At the r2SCAN level, an O atom (bonded to 1 In and 3 Zn; to 1 In and 2 Zn without the defect; 2.60 Å from the defect) at interstitial H (charge -1; as a hydroxyl; nearest metals Ga at 2.5 Å, In at 2.7 Å, Zn at 3.0 Å, In at 3.4 Å and In at 3.5 Å) in amorphous InGaZnO4 quenched at 270 K/ps (remark: such values missed their lab check; a learned potential made the glass; it may ionize in a larger cell; metals trap two of the electrons, and in HSE06 such forms are almost never as stable as charge +1) shows a quadrupole coupling C_Q of ¹⁷O of 3.52 MHz and a field-gradient asymmetry η of 0.15.